First-principles data

Task: estimate the PBEsol result for Al2BiSbO8 [Immm] (remark: without LO-TO splitting).
Answer: top zone-centre optical mode 741 cm-1

Q: What does GAM give for LaIrCu [No. 187] (remark: doubtful: it relaxed to a cell whose proportions differ from the given one's by over 8%; without LO-TO splitting)?
A: The top zone-centre optical mode is 187 cm-1.

Task: estimate the PET-OMAD-S (machine-learned potential) result for LaPtPb3 [No. 107] (remark: without LO-TO splitting).
Answer: top zone-centre optical mode 156 cm-1

Q: What does PET-OMat-S (machine-learned potential) give for CuPt2Zn [No. 119] (remark: without LO-TO splitting)?
A: The top zone-centre optical mode is 185 cm-1.

Q: What does r2SCAN give for ordered ZnS0.5Te0.5 [No. 156] (uniaxial strain ε = +1% along [11-20]) (remark: without LO-TO splitting)?
A: The top zone-centre optical mode is 326 cm-1.

Task: estimate the PET-MAD-S 1.6 (machine-learned potential) result for Ir2PtCu2Al3 [No. 35] (remark: without LO-TO splitting).
Answer: top zone-centre optical mode 406 cm-1

Task: estimate the bond-order (force field) result for ordered CdSe0.25Te0.75 [No. 6] (remark: without LO-TO splitting).
Answer: top zone-centre optical mode 208 cm-1

Q: What does optPBE-vdW give for ordered Hg0.5Zn0.5S0.5Se0.5 [No. 160] (-1% biaxial strain parallel to (0001)) (remark: without LO-TO splitting)?
A: The top zone-centre optical mode is 275 cm-1.

Task: estimate the PBEsol result for MnFeB2 [Amm2] (+3% biaxial strain in the (001) plane) (remark: without LO-TO splitting).
Answer: top zone-centre optical mode 709 cm-1

Q: What does CHGNet 0.3.0 (machine-learned potential) give for MoS3 [No. 74] (-1% biaxial strain parallel to (001)) (remark: without LO-TO splitting)?
A: The top zone-centre optical mode is 508 cm-1.

Task: estimate the HSE06 result for Si7C [Amm2] (remark: without LO-TO splitting).
Answer: top zone-centre optical mode 651 cm-1

Q: What does PBEsol give for SrAu2SiS3Se [No. 1] (remark: without LO-TO splitting)?
A: The top zone-centre optical mode is 497 cm-1.